Calculated properties

HfSTe₂ (space group No. 11)
functional: r2SCAN+D3(BJ)
remark: without LO-TO splitting
maximum zone-center phonon frequency (no LO-TO splitting): 286 cm⁻¹

RbS₂Y (space group No. 194), +0.75% biaxial strain in the (10-10) plane
functional: PBEsol
min. optical phonon freq. at Γ (imag. as negative): 45.81 cm⁻¹

Ga₃I₄InSe₄ (space group No. 1)
functional: PET-OMat-S+D3(BJ) (machine-learned potential)
formation energy: -0.66 eV/atom

BaCu2O2 (space group I41/amd), +4.5% shear strain between [100] and [001]
functional: rigid-ion Morse (force field)
min. optical phonon freq. at Γ (imag. as negative): -40.65 cm⁻¹